{"formula": "gas-phase dissociative ionization e⁻ + Zn(dmae)2 → Zn(dmae)⁺ + dmae + 2 e⁻", "case": "dmae: 2-dimethylaminoethoxo", "xc": "ωB97M-V//ωB97X-D3(BJ)", "remark": "not checked against measurements", "thermodynamic threshold (T = 0 K) [eV]": 10.82}
{"formula": "gas-phase electron–NiBr2 collision process yielding the NiBr⁺ fragment ion, a neutral Br atom and 2 free electrons", "xc": "CCSD(T)//ωB97X-D3(BJ)", "remark": "not checked against measurements; a ground state's spin is unsure", "thermodynamic threshold (T = 0 K) [eV]": 12.26}
{"formula": "w-AlN(0001) capacitor (Al(111) electrodes, shorted, V = 0)", "case": "ferroelectric: 8 cation layers, single domain, electrodes: FCC Al strained to the ferroelectric, interfaces: abrupt", "xc": "r²SCAN+rVV10", "remark": "not checked against measurements; an electrode reconstructed", "ratio of the out-of-plane polarization in the middle of the film to that of the bulk [%]": 100}
{"formula": "1H-MoSe2 monolayer, free-standing, with one top-side Se point vacancy and one Ni atom", "case": "binding site reached from above the sheet", "xc": "r²SCAN+rVV10", "net Bader charge of Ni [e]": -0.07, "Hirshfeld-partitioned spin magnetization on Ni [μB]": 0.00, "total magnetic moment [μB]": 0, "distance of closest approach between Ni and Mo atoms [angstrom]": 2.48}
{"formula": "a-InGaO (In:Ga = 3:1)", "case": "O atom (bonded to 3 Ga; 3.66 Å from the defect) at interstitial H (charge +1; as a hydroxyl; nearest metals Ga at 2.4 Å, In at 2.5 Å, Ga at 2.5 Å, In at 2.6 Å and In at 3.3 Å)", "xc": "LAK on r²SCAN geometries", "remark": "such values missed their lab check; a learned potential made the glass", "¹⁷O NMR quadrupolar coupling parameter C_Q [MHz]": 3.30}
{"formula": "amorphous Si28B6P4O75 (BPSG, 3 B : 2 P : 14 Si)", "case": "one CH4 molecule, bottleneck geometry for a single cell: centre to nearest atom of the empty glass 2.88 Å, shortest guest–glass separation H···O 2.45 Å", "xc": "rev-vdW-DF2 on r²SCAN+rVV10 geometries", "remark": "not checked against measurements; the glass is a bond-switching model; bonds of the glass change; the gas only turns or shifts at the saddle; counted from a lower form of the glass", "overall permeation barrier along the optimal minimum-energy path (MEP) through the glass, referenced to the isolated gas species [eV]": 0.95, "energy barrier for diffusion along the easiest path through the glass (highest point minus lowest-energy site) [eV]": 1.18}
{"formula": "m-O2Zr", "case": "Pd(Zr)", "xc": "r²SCAN with HSE06 band edges", "remark": "less sure for a partly filled d or f shell; the host's gap may be too narrow", "E(-2/-3) - E_VBM [eV]": 4.23, "E_CBM - E(-2/-3) [eV]": 0.97}
{"formula": "bilayer van der Waals heterostructure of MoSe2 on WSe2 with parallel alignment and AbA BcB stacking order", "case": "stacking written bottom first, anions in caps, coherently strained layers, applied Ez = D/ε_0 with +z up the layer normal, fixed geometry", "xc": "HSE06 on r²SCAN+rVV10 geometries", "remark": "not checked against measurements", "calculated Eg at -2 V/nm [eV]": 1.534, "calculated Eg at 0 V/nm [eV]": 1.712, "calculated Eg at 2 V/nm [eV]": 1.826}
{"formula": "gaseous AlI2⁺", "case": "singlet, cation of: aluminium diiodide", "xc": "ωB97X-D3(BJ)", "Al–I interatomic distance (central atom to ligand) [angstrom]": 2.338, "I-Al-I bond angle [deg]": 180}
{"formula": "Ti on W's site beside a vacancy of S in free-standing monolayer 2H-WS2", "xc": "r²SCAN+rVV10", "equilibrium charge state at midgap [e]": -1}
{"formula": "β-N4Si3", "sg": "P63/m", "case": "C(Si)-Al(Si), charge -1, Cs symmetry, atom: the defect's C, with 4 N as neighbours", "xc": "DFT (r2SCAN)", "largest wavenumber from the one-atom partial Hessian (rest of the lattice frozen) [cm-1]": 824, "ν̃_E (intermediate-stiffness axis, all other atoms fixed) [cm-1]": 751, "Einstein-oscillator wavenumber ν̃_E for one atom vibrating along its axis of smallest force constant in an otherwise rigid lattice [cm-1]": 709}
{"formula": "the aqueous equilibrium [Al(SO4)(H2O)5]⁺ + SO4²⁻ ⇌ [Al(SO4)2(H2O)4]⁻ + H2O", "case": "ligand, in any protonation state: sulfate", "xc": "ωB97M-V/SMD//B3LYP-D4 with no outer waters", "remark": "this method missed its lab check; the method's mean absolute error on like measurements is 8.1 log units", "log10 K_assoc at T = 25 °C": 13.3, "standard Gibbs free energy change for the reaction at 25 °C [kJ mol⁻¹]": -75.7}
{"formula": "OH-terminated amorphous Al2O3 (7.2 OH nm⁻²)", "case": "reaction C2H3O2* + H* → AcOH at a full inhibitor layer of acetic acid (bound by AcOH + OH* → C2H3O2* + H2O; 5.4 per nm²), A = 1.11 nm² per cell", "xc": "r²SCAN+rVV10", "remark": "this method missed its lab check on layers' densities and losses; one patch of a glass that a learned potential made; the slab has a lower form", "reaction energy to the adsorbed products [eV]": 1.31}
{"formula": "gas-phase electron–ReO2Cl collision process yielding the ReOCl⁺ fragment ion, a neutral O atom and 2 free electrons", "xc": "PBE0-D3(BJ)//ωB97X-D3(BJ)", "remark": "not checked against measurements", "thermodynamic threshold (T = 0 K) [eV]": 15.51}
{"formula": "the aqueous cleavage of the In-O bond of InF2(H2O)-OIn(OH)2(H2O) (a cluster model of In2O3) by HF2⁻", "case": "3 further explicit waters, etchant at 1 mol/L, a path on which the metal first binds the new group", "xc": "LC-ωPBE-D3(BJ)/SMD//B3LYP-D4", "remark": "this method missed its lab check; the metal has fewer neighbors than in many solids, so may react far more easily than its film; the metal may hold too few waters; ωB97M-V's barriers on metals are below measured ones; forms with a further bridge, which can be much lower, were left out", "Gibbs free energy barrier at 25 °C (largest rise from the reactants or any preceding minimum) [kJ mol⁻¹]": 50.7, "log10 of the per-bond transition state theory rate in s⁻¹ at 25 °C in 1 M etchant": 3.9}
{"formula": "GaInO4Zn", "sg": "P2/m", "case": "V(In)-W(In), Ga and Zn ordered in rows, charge +1, spin 1/2, on the In site with 6 O at a mean 2.19 Å and the In site with 6 O at a mean 2.19 Å, about C1 symmetry, nucleus: In with 6 O at 2.13 to 2.24 Å, 5.06 Å from the atom with the most spin", "xc": "hybrid DFT (HSE06)", "remark": "the isotropic part lacks core polarization", "isotropic part of the ¹¹⁵In hyperfine interaction [MHz]": -4.89, "anisotropic ¹¹⁵In hyperfine interaction constant b (A∥ = a + 2b) [MHz]": 0.25}
{"formula": "loss of one N atom from adsorbed CCN to the surface, forming C2* and N*, on Si-terminated WSi2(112) in the tetragonal phase", "xc": "harmonic transition-state theory on RPBE//rev-vdW-DF2", "remark": "a much lower path may exist", "log10 of the forward rate constant in s⁻¹ at 200 °C": -8.4, "log10 of the forward rate constant in s⁻¹ at 300 °C": -4.7, "log10 of the forward rate constant in s⁻¹ at 400 °C": -2.1, "base-10 logarithm of the per-site reverse rate constant in s⁻¹ at 300 °C and unit coverages": 0.5}
{"formula": "gaseous CH2FC", "xc": "ωB97M-V//ωB97X-D3(BJ)", "remark": "not checked against measurements", "adiabatic ionisation energy to the rearranged cation [eV]": 6.50}
{"formula": "gas-phase dissociative electron attachment e⁻ + SbCl2(OEt) → SbCl2⁻ + OEt", "xc": "CCSD(T)//ωB97X-D3(BJ)", "remark": "not checked against measurements; a ground state's spin is unsure; a structure keeps a stray imaginary mode", "thermodynamic threshold (T = 0 K) [eV]": 1.35}
{"formula": "the gas-phase reaction ZnMe2 + NH3 → ZnMe(NH2) + CH4", "xc": "transition-state theory on ωB97M-V//PBE0-D3(BJ)", "remark": "not checked against measurements; the barrier from the reactants' complex may be much higher", "log10(k′/s⁻¹), with k′ the pseudo-first-order rate constant at 100 Pa co-reactant and 200 °C": -9.2, "log10(k′/s⁻¹), with k′ the pseudo-first-order rate constant at 100 Pa co-reactant and 300 °C": -6.9, "log10(k′/s⁻¹), with k′ the pseudo-first-order rate constant at 100 Pa co-reactant and 400 °C": -5.3}
{"formula": "Cl3V", "sg": "R-3", "xc": "RPBE//rev-vdW-DF2", "remark": "not checked against measurements; has imaginary modes; open d shells are described poorly without a U", "free energy of formation at 200 °C from solid vanadium and Cl2 gas at 1 bar, with harmonic phonons [eV per atom]": -0.878, "free energy of formation at 300 °C from solid vanadium and Cl2 gas at 1 bar, with harmonic phonons [eV per atom]": -0.818, "free energy of formation at 400 °C from solid vanadium and Cl2 gas at 1 bar, with harmonic phonons [eV per atom]": -0.760}
{"formula": "diamond cubic Si", "sg": "Fd-3m", "case": "interstitial Ag, charge +1, no free-carrier scattering, 1e20 defects/cm³", "xc": "r²SCAN + T-matrix and Boltzmann transport", "remark": "this method missed its lab check on dopants that give free carriers", "mean phonon-defect scattering rate τ⁻¹ at 1 THz from the force-constant perturbation VK alone [ns⁻¹]": 0.039, "mean phonon-defect scattering rate τ⁻¹ at 1.5 THz from the force-constant perturbation VK alone [ns⁻¹]": 0.22, "mean phonon-defect scattering rate τ⁻¹ at 2 THz from the force-constant perturbation VK alone [ns⁻¹]": 0.80, "mean phonon-defect scattering rate τ⁻¹ at 3 THz from the force-constant perturbation VK alone [ns⁻¹]": 10, "mean phonon-defect scattering rate τ⁻¹ at 4 THz from the force-constant perturbation VK alone [ns⁻¹]": 50, "mean phonon-defect scattering rate τ⁻¹ at 6 THz from the force-constant perturbation VK alone [ns⁻¹]": 43}
{"formula": "hydrogenated a-SiC containing 42 atom % H (Si40C44H60 supercell)", "case": "reaction Si-C + H2 → Si-H + H-C of one molecule with one Si-C bond, one representative reaction site, r(Si–C) = 1.88 Å, first shell of attacked Si: 1 H + 3 C, of leaving C: 2 H + 2 Si, at 108°, 111° and 112° from the C–Si bond", "xc": "r²SCAN on r²SCAN+rVV10 geometries", "remark": "not checked against measurements; the glass is a bond-switching model", "pre-reaction complex (PRC) formation energy from the free gas molecule and the empty glass host [eV]": 0.30}
{"formula": "an isolated pair of neutral C and Os atoms", "case": "lowest electronic state found, relative to the separate atoms", "xc": "scalar-relativistic r²SCAN", "remark": "not checked against measurements; lacks spin-orbit coupling, which matters here", "interatomic potential at 1.4 Å [eV]": -4.039, "interatomic potential at 1.5 Å [eV]": -5.962}